DFT results

[DFT-PBEsol] Rh2O3(II)-type Fe2O3 (Pbcn), -0.75% biaxial strain in the (100) plane: DOS within ~0.4 eV of E_F = 0.785 states/eV per atom, spin polarization P close to the Fermi level = -81.03 %, maximum local spin moment = 0.942 μ_B; vs observed: unstrained Fe2O3 (hematite, R-3c): ordered moment 4.9 μB (for Fe, bulk)
[PET-OMat-S (machine-learned potential)] Y₄Ir₃Au (#123), pressure: 6 GPa: average volume per atom = 20.0 Å³/atom